DFT results

We ran PBEsol ΔSCF on r2SCAN+rVV10 geometries on a Si atom (bonded to 2 H and 2 N, and to 2 Cu of the surface) of intact adsorbed SiH2(NMe2)2 on pristine Cu(111) (coverage 1.14 × 10¹⁴ cm⁻²) (remark: not checked against measurements) and found that its core-level Si 2p3/2 binding-energy shift (relative to Si bonded to 2 H and 2 N in gaseous SiH2(NMe2)2, after adding the adsorbate-free surface's work function) is -0.60 eV.

When interstitial F in rhombohedral LaAlO3 (space group R-3c) is calculated with HSE06 hybrid DFT (remark: a lower state may be missing; this method missed its lab check), the most positive stable charge state is 1 e and the lowest stable charge state q is -1 e.